Calculated properties

ReSSe (space group Cm) by r2SCAN+D3(BJ) => ⟨d_NN⟩ (Re site, 6-fold coordination) 2.466 Å